diamond cubic elemental silicon (#227) was studied in GFN1-xTB (tight binding), where its highest zone-centre vibration of the computed cell equals 440.4 cm⁻¹.

A (11-20) slab of PtCoOSe (#160) (6.3 Å film) was studied in PBE, where its electron affinity equals 4.96 eV.

A neutral N vacancy defect (VN) in Hf4Al2CN (#164) (32-atom cell) was studied in PBE, where its mean outward shift of the defect site's first shell of neighbours equals 0.042 Å and its largest shift of a host atom equals 0.046 Å.

Mg4Sn2SiGeN8 (#1) was studied in PBE, where its mean electron mass equals 0.22 m_e.